First-principles data

## PtAg3Br6F2 (C2/m)
HSE06 hybrid DFT results
calculated energy band gap: 0.05 eV

## SrCuP2O7 (P21/c)
r2SCAN+U results
calculated energy band gap: 2.64 eV

## ZrAs2O7 (Pnnm)
HSE06 hybrid DFT results
calculated energy band gap: 5.58 eV

## Fe2Eu2LiN3 (C2/c)
HSE06 hybrid DFT results
calculated energy band gap: 0.54 eV

## RbAgPuCl6 (P-31c)
HSE06 hybrid DFT results
calculated energy band gap: 1.81 eV

## C15HF11N2O2 (Cmc21)
r2SCAN+rVV10 results
calculated energy band gap: 3.38 eV

## TaNiPt (Ama2)
r2SCAN meta-GGA results
calculated energy band gap: 0.00 eV

## NiPtF6 (R-3)
HSE06 hybrid DFT results
calculated energy band gap: 4.38 eV

## Ni9Cr2Sb (P4/mmm)
r2SCAN meta-GGA results
calculated energy band gap: 0.00 eV

## ZnCu2SiSe2S2 (C2)
HSE06 hybrid DFT results
calculated energy band gap: 2.06 eV

## PuRb2F5 (Pnma)
r2SCAN+U results
calculated energy band gap: 2.08 eV

## CaTl4Br6 (R-3c)
r2SCAN+rVV10 results
calculated energy band gap: 3.33 eV

## RuCaB4 (Pbam)
r2SCAN meta-GGA results
calculated energy band gap: 0.00 eV

## Mn2Na3Cl8 (C2/m)
HSE06 hybrid DFT results
calculated energy band gap: 0.00 eV

## CuScGe (Pnma)
r2SCAN meta-GGA results
calculated energy band gap: 0.00 eV

## Au4AgCu5 (Pmmm)
r2SCAN meta-GGA results
calculated energy band gap: 0.00 eV